At the RPBE ΔSCF on r2SCAN+rVV10 geometries level, a surface Mo atom (bonded to 10 Mo, and to Ru of the adsorbate; level with the adsorbate-free surface's top heavy atom; one of 2 alike) beside intact adsorbed Ru(EtCp)2 on clean (110) surface of molybdenum (adsorbed at an areal density of 0.89/nm²) (remark: its lab check passed, but had no case like this; partly dissociated, with a bond stretched by over 18%) shows a Mo 3d5/2 core-electron binding energy (CEBE) from EF on a scale anchored to one measured line of 227.64 eV and a Mo 3d5/2 BE shift from the substrate signal of -0.25 eV.